Calculated properties

| compound | system | functional | remark | conduction band minimum below the vacuum level [eV] |
|---|---|---|---|---|
| Sc2Se3 | ultrathin sheet, two layers, parallel, Se over Sc | HSE06+D3 | - | 4.7 |
| GaAlSeS | ultrathin sheet, two layers, turned 180°, Se over Se | HSE06+D3 | doubtful | 3.2 |
| SnHgSe2 | ultrathin sheet, two layers, parallel, Se over Se | r²SCAN+rVV10 | doubtful | 4.3 |
| PbAt2 | ultrathin sheet, two layers, turned 180°, At over At | PBEsol+SOC | - | 4.3 |
| Ca2In2S5 | ultrathin sheet, two layers, parallel, S over In | rVV10 | - | 5.2 |
| NbS2H | ultrathin sheet, two layers, parallel, S over H | DFT-LDA | - | 4.5 |
| ZnSnO3 | ultrathin sheet, two layers, parallel, O over Zn | HSE06+D3(BJ) | doubtful | 5.7 |
| Mg2Ga2S5 | ultrathin sheet, two layers, parallel, S over a deeper S | DFT-LDA | - | 4.4 |
| HfSSe | ultrathin sheet, two layers, parallel, Se over S | rev-vdW-DF2 | doubtful | 5.2 |
| ordered GaTe0.5Se0.5 | ultrathin sheet, two layers, turned 180°, Se over Te | rev-vdW-DF2 | doubtful | 4.2 |
| LaFI2 | ultrathin sheet, two layers, turned 180°, I over F | rev-vdW-DF2 | - | 4.0 |
| Sb2SSe2 | sheet, two layers, parallel, Se over S | r²SCAN+D3(BJ) | - | 4.8 |
| PbZnSeTe | ultrathin sheet, two layers, turned 180°, Se over Zn | HISS | doubtful | 4.3 |
| GaTeSiAs | ultrathin sheet, two layers, parallel, Te over Te | PBEsol+D3(BJ) | doubtful | 4.4 |
| Te2As2S | ultrathin sheet, two layers, parallel, Te over Te | HSE06+D3 | - | 3.8 |
| Pb2Bi2S5 | ultrathin sheet, two layers, parallel, S over Bi | HSE06 hybrid DFT | doubtful: the run may have ended in a false, metastable or unconverged electronic or spin state | 5.1 |
| Sb2S2Te | ultrathin sheet, two layers, turned 180°, S over S | GGA-PBEsol | - | 4.8 |
| SnAt2 | ultrathin sheet, two layers, turned 180°, At over At | r2SCAN meta-GGA | - | 3.8 |
| SrH2S2 | ultrathin sheet, two layers, turned 180°, H over H | HSE12s | - | 1.3 |
| SiP | ultrathin sheet | DFT-LDA | - | 4.7 |
| SiS2 | ultrathin sheet, two layers, parallel, S over S | HSE12s | - | 4.9 |
| ordered InSe0.5S0.5 | ultrathin sheet | DFT-LDA | doubtful | 4.5 |
| CaMgSbI | ultrathin sheet, two layers, turned 180°, I over I | rVV10 | - | 3.7 |
| VSe2H | ultrathin sheet | HSE06+D3 | - | 4.0 |